formula, symmetry, functional, "near-Fermi-level density of states (DOS, window half-width ≈ 0.2 eV) [states/eV per atom]", mean Fermi speed [10⁵ m/s], ħω_p (directional average) [eV], (ρλ)_avg over directions [10⁻¹⁶ Ω m²], relative total energy (P-6m2 phase taken as zero) [meV/atom]
B1 Ru1, Immm, r²SCAN, 0.293, 6.523, 5.894, 9.920, 0.31